DFT results

With HSE06 hybrid DFT, we obtain for the CoMoNbTi(010) surface [Imm2, No. 44] (6.4 Å slab) (remark: doubtful: it includes the strain energy of another functional's geometry) a surface energy per unit area of 2.56 J/m^2.
Calculations on S2Se2TaW [R3m, No. 160] with r2SCAN+D3(BJ) (remark: doubtful: the average over energy may be far from the value at the Fermi level itself, and can even change the other way) yield a density of states N(E) averaged over approximately EF ± 0.4 eV of 0.348 states/eV per atom.
Calculations on a neutral Ga vacancy (V_Ga) in F6GaNb [R-3, No. 148] (32-atom supercell, elemental reference states) with DFT (PBEsol) yield a defect formation energy of 2.70 eV.
Calculations on the AsTiV(100) surface [P4/nmm, No. 129] (8.9 Å slab) with r2SCAN meta-GGA yield a work function φ of 3.97 eV.
With PET-OMAD-S (machine-learned potential), we obtain for TaPd2Cu [I4/mmm] a volume per atom of 14.3 Å³/atom.
With DFT (PBEsol), we obtain for Y on the U site (Y_U) in B3ReU [P63/mmc, No. 194] (site fraction 1/6) a substitution energy E_sub of 0.19 eV.
With r2SCAN meta-GGA, we obtain for the C2NZr6(110) surface [P42/mnm, No. 136] (7.7 Å slab) a density of states N(E) averaged over approximately EF ± 0.2 eV of 0.825 states/eV per atom.
With DFT-LDA, we obtain for the (11-20) surface of YPtP [P-6m2] (12.2 Å film) a density of states N(E) averaged over approximately EF ± 0.2 eV of 0.386 states/eV per atom.
Calculations on CuHf3Pd2Zn3 [P-62m, No. 189] with PET-OMat-S (machine-learned potential) yield an E_f of -0.45 eV/atom.
With r2SCAN meta-GGA, we obtain for the Fe4GaTi3(110) surface [P4/mmm, No. 123] (10.3 Å slab) (remark: doubtful) a work function φ of 4.51 eV.
Calculations on Al5N4P [I-4m2] with rMS-RPBEl yield a density of states N(E) averaged over approximately EF ± 0.4 eV of 0.054 states/eV per atom.
With BEEF-vdW, we obtain for Co6Ge5Mn6W [P-62m, No. 189] (mid pair) (remark: doubtful: the cell, or its vacuum, may be too small for this result) a net spin magnetization integrated over the cell of 27.66 μB.